First-principles data

B2 AgSc, r2SCAN structure
functional: r2SCAN
ρ₀λ product (constant mean free path approximation): 9.86 ×10⁻¹⁶ Ω m²

Ir₂BaB₂ [I4/mmm, tetragonal], r2SCAN structure
functional: PBEsol
a-axis ρ₀λ figure of merit in the constant-mean-free-path approximation: 22.6 ×10⁻¹⁶ Ω m²
product of bulk resistivity and electron mean free path for current along c, with constant mean free path: 39.1 ×10⁻¹⁶ Ω m²
constant-mean-free-path ρλ (harmonic mean over the three principal axes): 26.3 ×10⁻¹⁶ Ω m²

In₅Y₃ [Cmcm, orthorhombic], r2SCAN structure, axes b < a < c
functional: r2SCAN+SOC
a-axis ρ₀λ figure of merit in the constant-mean-free-path approximation: 21.4 ×10⁻¹⁶ Ω m²
resistivity–mean free path product for transport along b, constant-λ approximation: 30.3 ×10⁻¹⁶ Ω m²
product of bulk resistivity and electron mean free path for current along c, with constant mean free path: 22.5 ×10⁻¹⁶ Ω m²
constant-mean-free-path ρλ (harmonic mean over the three principal axes): 24.1 ×10⁻¹⁶ Ω m²

AlTiAu₂ [Fm3̄m, cubic]
functional: RPBE
remark: not checked against measurements; the lattice has imaginary phonons at 295 K in one or more functionals
ρ₀λ product (constant mean free path approximation): 13.2 ×10⁻¹⁶ Ω m²

SnAuY [P6₃mc, hexagonal], r2SCAN structure
functional: LAK
a-axis ρ₀λ figure of merit in the constant-mean-free-path approximation: 104 ×10⁻¹⁶ Ω m²
product of bulk resistivity and electron mean free path for current along c, with constant mean free path: 193 ×10⁻¹⁶ Ω m²
constant-mean-free-path ρλ (harmonic mean over the three principal axes): 123 ×10⁻¹⁶ Ω m²

MnP-type tungsten phosphide [Pnma, orthorhombic], r2SCAN structure, axes b < a < c
functional: LAK
a-axis ρ₀λ figure of merit in the constant-mean-free-path approximation: 13.8 ×10⁻¹⁶ Ω m²
resistivity–mean free path product for transport along b, constant-λ approximation: 17.0 ×10⁻¹⁶ Ω m²
product of bulk resistivity and electron mean free path for current along c, with constant mean free path: 28.7 ×10⁻¹⁶ Ω m²
constant-mean-free-path ρλ (harmonic mean over the three principal axes): 18.1 ×10⁻¹⁶ Ω m²

IrLi [P6̄m2, hexagonal]
functional: r2SCAN+SOC
remark: not checked against measurements
a-axis ρ₀λ figure of merit in the constant-mean-free-path approximation: 6.76 ×10⁻¹⁶ Ω m²
product of bulk resistivity and electron mean free path for current along c, with constant mean free path: 382 ×10⁻¹⁶ Ω m²
ρλ averaged over directions at constant λ: 10.1 ×10⁻¹⁶ Ω m²

La3Pd4 [R-3], r2SCAN structure
functional: r2SCAN
a-axis ρ₀λ figure of merit in the constant-mean-free-path approximation: 34.3 ×10⁻¹⁶ Ω m²
product of bulk resistivity and electron mean free path for current along c, with constant mean free path: 16.7 ×10⁻¹⁶ Ω m²
constant-mean-free-path ρλ (harmonic mean over the three principal axes): 25.3 ×10⁻¹⁶ Ω m²